DFT results

Q: What does DFT-HSE06 give for Sn2H2Cl4 (space group P21/c) (+2% biaxial (001) strain at constant perpendicular cell length)?
A: The theoretical band gap is 4.40 eV.

Q: What does PBEsol+DMFT give for SrOsFeS6 (space group P-31m)?
A: The theoretical band gap is 0.00 eV.

Task: estimate the DFT-HSE06 result for ZrNbCN (space group Pmma) (+1% biaxial strain in the (001) plane).
Answer: theoretical band gap 0.00 eV

Q: What does PBEsol+SOC give for Ni5AuIn2 (space group I4/mmm)?
A: The theoretical band gap is 0.00 eV.

Task: estimate the r²SCAN+SOC result for Mg2ZrTaN4 (space group Imma) (Imma ordered phase, 46% dissimilar pairs).
Answer: theoretical band gap 0.00 eV

Q: What does DFT-HSE06 give for AgCu3In3 (space group I4mm) (remark: doubtful: it relaxed to a cell whose proportions differ from the given one's by over 8%)?
A: The theoretical band gap is 0.00 eV.

Task: estimate the DFT (LDA) result for NbRu2Zn (space group Fm-3m).
Answer: theoretical band gap 0.00 eV

Q: What does HISS give for NaHSe (sodium hydrogen selenide) (space group P21/m) (under +0.75% shear between [001] and [010])?
A: The theoretical band gap is 4.02 eV.

Task: estimate the HISS+SOC result for NbV2Ge (space group Ama2).
Answer: theoretical band gap 0.00 eV

Q: What does DD-RSH-CAM give for C8H20Cl4Se2Sn (space group P21/c) (at 2 GPa)?
A: The theoretical band gap is 5.27 eV.

Q: What does HSE06+D3(BJ) give for NiNb2S4Se2 (space group C2/m) (under +3.6% shear between [001] and [010])?
A: The theoretical band gap is 0.00 eV.

Q: What does r²SCANh give for Mg2Cd6S5Se3 (space group P3m1) (same cell size and shape as Mg2Zn6S5Se3)?
A: The theoretical band gap is 2.23 eV.

Task: estimate the rev-vdW-DF2 result for NOBrF4 (space group I4cm) (external pressure of 1 GPa).
Answer: theoretical band gap 1.59 eV

Q: What does HSEsol give for YLuBi2 (space group P4/mmm)?
A: The theoretical band gap is 0.00 eV.

Task: estimate the TM result for GeSi5C5Sn (space group Pmm2).
Answer: theoretical band gap 0.00 eV

Task: estimate the mBEEF result for C6H7FO3 (space group P1).
Answer: theoretical band gap 5.63 eV

Task: estimate the PBEsol+SOC result for Ta7Ru (space group I4/mmm).
Answer: theoretical band gap 0.00 eV

Q: What does DD-r²SCANH+SOC give for BaF2 (barium fluoride) (space group P4/nmm) (-1.5% axial strain in the [110] direction)?
A: The theoretical band gap is 11.24 eV.
In the lab, unstrained BaF2 (cubic fluorite, Fm-3m) shows a band gap of 11.0 eV.

Q: What does revTPSS give for InB4N2As3 (space group R3m)?
A: The theoretical band gap is 0.00 eV.

Q: What does DFT-HSE06 give for Mn2Se3 (space group R-3c)?
A: The theoretical band gap is 0.00 eV.

Q: What does DD-PBE0 give for ScSiS3 (space group P-31m)?
A: The theoretical band gap is 2.10 eV.

Q: What does r²SCAN+D3(BJ) give for ordered PtSe1.2Te0.8 (space group P-3m1) (+1.5% uniaxial deformation along [1-100], cell otherwise fixed)?
A: The theoretical band gap is 0.00 eV.

Q: What does PBEsol+D3(BJ) give for C6H4ClN3 (space group P-1)?
A: The theoretical band gap is 2.75 eV.

Task: estimate the DFT-HSE06 result for V2Pd3Pt3 (space group Pmmm).
Answer: theoretical band gap 0.00 eV